DFT results

| Compound | Space group | Case | Theory | Remark | Result |
|---|---|---|---|---|---|
| α-Al2O3 | R-3c | Ca at the Al position neighboring an Al vacancy (CaAl–VAl), charge -3, spin 1/2, about C1 symmetry, nucleus: O with 4 Al at 1.87 to 2.05 Å, 2.74 Å from the atom with the most spin | r²SCAN on HSE06 geometries | - | e²qQ/h for ¹⁷O 1.50 MHz; Voronoi spin population of the atom 0.037 electrons |
| O4SiZr | I41/amd | oxygen divacancy (VO–VO), charge -3, spin 1/2, about C1 symmetry, nucleus: O with 1 Si at 1.61 Å and 2 Zr at 2.18 to 2.42 Å, 3.73 Å from the atom with the most spin | PBEsol on HSE06 geometries | the sign means little, as η is near 1 | e²qQ/h for ¹⁷O -2.31 MHz |